DFT results

Crystal	Space group	System	Method	Electron affinity (EA) [eV]
AuSn4Sb3	Pmn21	(110) surface, 12.0 Å film	rMS-RPBEl	4.16